- O_i point defect near the interface of a-ZrO₂ on a-Al₂O₃, z = 5.5 Å into a-Al₂O₃ (z = 0 at interface 1), bonding neighbors: q = 0, 2 Al + 1 O, and q = -2, 4 Al: HISS (remark: one site in one model; includes a wider rearrangement of the stack; not converged with the cell's size; the same calculation in HSE06 missed its lab check) transition level above valence band of amorphous ZrO2 (0/-2) 2.33 eV